[a mean-field microkinetic model on rev-vdW-DF2 (worse than guessing on published processes)] thermal ALD of ruthenium on Ru(0001) with Ru(CO)5 as the precursor, followed by NH3 and then H2, doses: 10 Pa for 2 s then 100 Pa for 10 s then 100 Pa for 10 s, with 5 s purges (remark: this model missed its lab check; the model has no sink for the precursor's carbon, so any that stays limits growth; unlimited, CVD-like growth from an endless supply of gas, with solid C favoured): net Ru growth per cycle (100 °C) = 2.8 atoms/nm², net Ru growth per cycle (200 °C) = 2000 atoms/nm², net Ru growth per cycle (300 °C) = 130000 atoms/nm², net Ru growth per cycle (400 °C) = 130000 atoms/nm²